Calculated properties

With HSE06 with spin–orbit coupling, we obtain for holes in Ba2BiScO6 (Fm-3m) a 600 K Seebeck coefficient when doped to 1e+18 carriers per cubic centimeter of 814 μV/K, a 600 K Seebeck coefficient when doped to 1e+19 carriers per cubic centimeter of 615 μV/K, a 600 K Seebeck coefficient when doped to 1e+20 carriers per cubic centimeter of 417 μV/K and a 600 K Seebeck coefficient when doped to 1e+21 carriers per cubic centimeter of 223 μV/K.

With r²SCAN with spin–orbit coupling, we obtain for Cu₂MnS₄Ti (I4̄2m) an anisotropy constant K of 0.0081 MJ/m³ and a magnetic anisotropy ΔE of 0.0078 meV per magnetic atom.

With r²SCAN with spin–orbit coupling, we obtain for holes in As₂Sn₂Te₅ (P3̄m1) (remark: The undoped crystal's own electrons and holes change the coefficient by 10 μV/K or more up to 10¹⁹ per cm³ at 300 K, up to 10²⁰ at 600 K and up to 10²⁰ at 900 K, and the second set's often at heavier doping and lower temperature too. Those values hang on the gap, and on giving electrons and holes the same relaxation time. r2SCAN usually makes a gap too narrow) a 900 K Seebeck coefficient when doped to 1e+18 carriers per cubic centimeter of 44 μV/K, a 900 K Seebeck coefficient when doped to 1e+19 carriers per cubic centimeter of 54 μV/K and a 900 K Seebeck coefficient when doped to 1e+21 carriers per cubic centimeter of 96 μV/K.

Calculations on IrMoRhRu (Pmmm) with DFT (r2SCAN) yield an asymmetry parameter of the electric field gradient at Mo of 0.72.

Calculations on the 197Au Mössbauer spectrum of Rb3AuPo (P63/m) with r²SCAN+rVV10 yield a quadrupolar splitting for Au of -5.01 mm/s, a V_zz at the Au nucleus of -47.2 ×10²¹ V/m² and an asymmetry parameter of the electric field gradient at Au of 0.00.

With DFT (r2SCAN), we obtain for CoKRhSe₃ (P2₁/m) (remark: With all its spins parallel, the crystal lies 68 meV per spin above this order in r2SCAN, which is far more than in the model. So its spins don't follow the model, and none of these values can be relied on) a Curie–Weiss θ of -11 K.

With r²SCAN+rVV10, we obtain for AuIn₅Te₈ (C2) a V_zz at the Au nucleus of 2.47 ×10²¹ V/m², an asymmetry parameter of the electric field gradient at Au of 0.07, a magnitude of the Au quadrupole coupling constant of 32.6 MHz and a highest zero-field quadrupole resonance frequency of the Au nuclei of 16.3 MHz.

Calculations on rocksaline MgMoN₂ with HSE06 with spin–orbit coupling yield a n_i(600 K) of 5.3e+14 per cm³.

Calculations on Ca₃MnO₈Sr₄ (R3̄m) with r²SCAN with spin–orbit coupling yield a local orbital moment on Mn for spin quantisation along the a axis of 0.002 Bohr magnetons and a μ_orb of Mn (spins ∥ [0.50 1 −0.34]) of 0.003 Bohr magnetons.

Calculations on the In₀.₁₂₅Al₀.₄₃₇₅Ga₀.₄₃₇₅N/Al₀.₇₅In₀.₂₅N heterojunction (substrate: GaN(101̄0)) with HSE06 with spin–orbit coupling yield a conduction band discontinuity ΔE_c (positive if higher in Al0.75In0.25N) of -0.098 eV and a calculated E_g(Al0.75In0.25N) of 3.526 eV.

With DFT (r2SCAN), we obtain for GeO₄Ti (P2₁/c) (300 K) a lattice thermal conductivity of 6.0 W/mK, a lattice thermal conductivity without isotope scattering of 6.1 W/mK, a lattice contribution to the thermal conductivity with 100 nm grains of 5.3 W/mK, a lattice thermal diffusivity of 2.0 mm²/s and a C_v-weighted anharmonic phonon linewidth as % of frequency of 4.6.

Calculations on Fe₄Ga₃Ti₂ (P3̄m1) with r²SCAN with spin–orbit coupling yield an anisotropy constant K of 0.25 MJ/m³ and a magnetic anisotropy ΔE of 0.045 meV per magnetic atom.

With r²SCAN with spin–orbit coupling, we obtain for monoclinic GeP (C2/m) (remark: The undoped crystal's own electrons and holes change the coefficient by 10 μV/K or more up to 10¹⁹ per cm³ at 900 K, and the second set's often at heavier doping and lower temperature too. Those values hang on the gap, and on giving electrons and holes the same relaxation time. r2SCAN usually makes a gap too narrow. HSE06 gives these bands a gap of 1.10 eV) a S_undoped(600 K) of -1 μV/K and a S_undoped(900 K) of -18 μV/K.

With r²SCAN with spin–orbit coupling, we obtain for Al₂Cu₂FeHf₂Pd (P4̄m2) a Fe orbital moment for magnetization along the c axis of 0.044 Bohr magnetons and an orbital magnetic moment of iron with spins along [110] of 0.043 Bohr magnetons.

Calculations on Ba5GaI5 (C2/m) with r²SCAN+rVV10 yield an elastic constant C25 of 0.0 GPa.

With r²SCAN with spin–orbit coupling, we obtain for MnBr2 (P-3m1) a Mn orbital moment for magnetization along the c axis of 0.012 Bohr magnetons, a Br orbital moment for magnetization along the c axis of 0.002 Bohr magnetons, a local orbital moment on Mn for spin quantisation along the a axis of 0.012 Bohr magnetons and a local orbital moment on Br for spin quantisation along the a axis of 0.003 Bohr magnetons.